{"compound": "O vacancy with 2 N in place of 2 O beside it near the interface of amorphous HfO2 on monolayer MoS2", "system": "1.1 Å into the amorphous HfO2 from interface 1", "method": "HISS", "remark": "one site in one model; the defect moves or rebonds away from this site; a lower structure may be missing; involves a charge at which two N have bonded as N2 or its anion; includes a wider rearrangement of the stack; not checked against measurements", "passivation reaction energy (negative if exothermic) exchanging atoms with N2 molecules and O2 molecules (Fermi level at mid-gap of monolayer MoS2) [eV]": 5.96}